Calculated properties

| Formula | Symmetry | Theory | Density of states within about 0.2 eV of the Fermi level [states/eV per atom] | Mean Fermi velocity [10⁵ m/s] |
|---|---|---|---|---|
| ZrPdAuIn | F-43m | SCAN | 0.413 | 6.376 |